DFT results

Within r²SCAN, an O atom (bonded to 2 Ga and 1 Zn; 3.45 Å from the defect) at an O vacancy holding one H (charge +1; as H on metal; the missing O was bonded to 2 In, 1 Ga and 1 Zn; nearest metals Ga at 1.8 Å, In at 2.2 Å, In at 2.3 Å, Zn at 2.4 Å and In at 3.6 Å) in amorphous InGaZnO4 cooled from the melt at 270 K/ps (remark: not checked against measurements; a learned potential made the glass; without the cell's charged background, about 0.2 eV higher per unit of positive charge; with the core hole its sign may differ) is found to have an initial-state chemical shift of the O 1s binding energy from its mean in the defect-free film of 0.46 eV and an O 1s BE shift (initial state only, same atom, defective minus pristine) of 0.18 eV.